## MnMoCrV (#131)
rVV10 results
magnetization M: 0.0 μB/atom

## AlCoIrTi (#216)
DFT-LDA results
magnetization M: 0.2 μB/atom